crystal; symmetry; case; method; remark; ΔEf [eV]
tetragonal Bi2Pt; I4/mmm, No. 139; neutral Pt vacancy defect (VPt), supercell size: 27 atoms, chemical potential limit: Bi-rich; PBEsol; doubtful; -0.06
CuPt-ordered GaP0.5As0.5; -; neutral Ga vacancy defect (VGa) (next to 1 As and 3 P), 28-atom simulation cell, with respect to the elemental phases; PBEsol; -; 3.96
orthorhombic NiPtSi2Ti2; Pmn21, No. 31; neutral Si vacancy defect (VSi) (next to 3 Ni, 1 Pt and 5 Ti), 24-atom simulation cell, with respect to the elemental phases; PET-OMAD-S (machine-learned potential); -; 3.53
WC-type NNb; P-6m2, No. 187; neutral B interstitial defect (B_i), N-rich chemical potentials, 36 atoms per supercell, biaxial ε∥ = -0.8% in (0001); MACE-MPA-0 (machine-learned potential); -; 3.13
KSnP; P63mc; neutral P vacancy, 24-atom cell, from the pure elements; LDA; doubtful: it includes the strain energy of another functional's geometry; 1.73
triclinic AlAs6In5; P1, No. 1; neutral As vacancy defect (VAs) (site 3 of 6), 36-atom simulation cell, with respect to the elemental phases; PBEsol; -; 2.93
trigonal ordered Ge0.375Si0.625; P3m1, No. 156; neutral Ge vacancy defect (VGe) (site 3 of 3), supercell size: 32 atoms, chemical potential limit: Ge-rich; vdW-DF; doubtful: it includes the strain energy of another functional's geometry; 2.39
triclinic ordered In0.5Ga0.5Sb; P1, No. 1; neutral Ga-on-Sb antisite defect (GaSb) (next to 3 Ga and 1 In), 36-atom simulation cell, with respect to the elemental phases; PBEsol; doubtful; 1.05